Compound; Space group; System; Functional; Result
rhombohedral GdLaO2; R-3m, #166; neutral oxygen vacancy; r²SCAN; net moment change per monovacancy (ΔM_vac) 0.13 μ_B
cubic NbTi3N4; Pm-3m, #221; dilute solid solution of cadmium; r²SCAN; "enthalpy of dissolution per Cd atom 2.63 eV; enthalpy of solution of Cd at saturation 2.63 eV; ΔV_rel(Cd) 4.6 Å³"
triclinic Al8In3VSb12; P1, #1; -; r²SCAN+rVV10; formation energy per atom -0.2 eV per atom
orthorhombic lithium thioantimonate; Pmn2_1, #31; -; a calculation of effective masses (r²SCAN on HSE06+D3's structure, without spin-orbit coupling); splitting between the top two valence bands at the VBM 0.01 eV
FeIn7V8O28; P1; -; r²SCAN+U; "crystal density 4.86 g/cm3; signed distance to the hull of all other phases (positive above) 26 meV/atom"
hexagonal Ag2Pu; P6/mmm, #191; -; r²SCAN; theoretical electronic band gap 0.0 eV
pyrochlore yttrium pyrogermanate; Fd-3m, #227; substitutional vanadium impurity at the yttrium site; r²SCAN, against HSE06's band edges; "donor transition level below the conduction band minimum 2.73 eV; acceptor transition level relative to the valence band maximum 4.11 eV; trap depth of the deepest defect level, relative to the nearest band edge 2.46 eV"
orthorhombic SnCd2As4; Pnma, #62; -; r²SCAN; "crystal density 5.80 g/cm3; signed distance to the hull of all other phases (positive above) 21 meV/atom; cohesion energy 2.57 eV per atom"